DFT results

Mn2CrTiTe6 (R3) by r²SCAN+rVV10 -> plasma frequency 1.93 eV, rms Fermi velocity 3.27 ×10⁵ m/s, resistivity times mean free path 46.3 ×10⁻¹⁶ Ω m², lowest plasma frequency 1.71 eV, highest plasma frequency 2.31 eV, resistivity times mean free path along best axis 35.2 ×10⁻¹⁶ Ω m²
Nb2NiSe4 (C2/m) by r²SCAN -> plasma frequency 1.52 eV, rms Fermi velocity 1.88 ×10⁵ m/s, resistivity times mean free path 44.7 ×10⁻¹⁶ Ω m², lowest plasma frequency 1.16 eV, highest plasma frequency 1.92 eV, resistivity times mean free path along best axis 27.9 ×10⁻¹⁶ Ω m²
Sn3SbAs4 (Cmmm) by r²SCAN -> plasma frequency 7.76 eV, rms Fermi velocity 12.2 ×10⁵ m/s, resistivity times mean free path 10.3 ×10⁻¹⁶ Ω m², lowest plasma frequency 7.71 eV, highest plasma frequency 7.80 eV, resistivity times mean free path along best axis 10.1 ×10⁻¹⁶ Ω m²
Sc2Mg2Cu3 (R-3m) by r²SCAN -> plasma frequency 3.62 eV, rms Fermi velocity 4.30 ×10⁵ m/s, resistivity times mean free path 17.0 ×10⁻¹⁶ Ω m², lowest plasma frequency 3.38 eV, highest plasma frequency 4.07 eV, resistivity times mean free path along best axis 13.8 ×10⁻¹⁶ Ω m²
LaZn2Al2 (P4/nmm) by r²SCAN -> plasma frequency 4.65 eV, rms Fermi velocity 7.46 ×10⁵ m/s, resistivity times mean free path 17.6 ×10⁻¹⁶ Ω m², lowest plasma frequency 3.99 eV, highest plasma frequency 4.95 eV, resistivity times mean free path along best axis 16.2 ×10⁻¹⁶ Ω m²
Ca2Au2Sb (Immm) by r²SCAN+rVV10 -> plasma frequency 4.65 eV, rms Fermi velocity 7.05 ×10⁵ m/s, resistivity times mean free path 18.0 ×10⁻¹⁶ Ω m², lowest plasma frequency 3.29 eV, highest plasma frequency 5.81 eV, resistivity times mean free path along best axis 13.0 ×10⁻¹⁶ Ω m²
Sr5CaMg6 (Immm) by r²SCAN -> plasma frequency 4.05 eV, rms Fermi velocity 5.15 ×10⁵ m/s, resistivity times mean free path 16.7 ×10⁻¹⁶ Ω m², lowest plasma frequency 3.76 eV, highest plasma frequency 4.31 eV, resistivity times mean free path along best axis 14.9 ×10⁻¹⁶ Ω m²
Ca6Ir5Al7 (P63/mcm) by r²SCAN -> plasma frequency 2.13 eV, rms Fermi velocity 2.06 ×10⁵ m/s, resistivity times mean free path 25.0 ×10⁻¹⁶ Ω m², lowest plasma frequency 2.12 eV, highest plasma frequency 2.14 eV, resistivity times mean free path along best axis 24.6 ×10⁻¹⁶ Ω m²
Ni3Ir (Pm-3m) by r²SCAN -> plasma frequency 6.27 eV, rms Fermi velocity 3.61 ×10⁵ m/s, resistivity times mean free path 5.55 ×10⁻¹⁶ Ω m², spin polarisation of current 18 %
CoMn3N4 (I-42m) by r²SCAN -> plasma frequency 2.53 eV, rms Fermi velocity 2.50 ×10⁵ m/s, resistivity times mean free path 20.8 ×10⁻¹⁶ Ω m², lowest plasma frequency 2.41 eV, highest plasma frequency 2.59 eV, resistivity times mean free path along best axis 20.6 ×10⁻¹⁶ Ω m²
ScMgPt (Pnma) by r²SCAN -> plasma frequency 3.67 eV, rms Fermi velocity 4.54 ×10⁵ m/s, resistivity times mean free path 17.5 ×10⁻¹⁶ Ω m², lowest plasma frequency 2.91 eV, highest plasma frequency 4.45 eV, resistivity times mean free path along best axis 11.0 ×10⁻¹⁶ Ω m²
Ca2Al7 (R-3m) by r²SCAN -> plasma frequency 4.37 eV, rms Fermi velocity 6.13 ×10⁵ m/s, resistivity times mean free path 16.9 ×10⁻¹⁶ Ω m², lowest plasma frequency 3.94 eV, highest plasma frequency 4.57 eV, resistivity times mean free path along best axis 15.8 ×10⁻¹⁶ Ω m²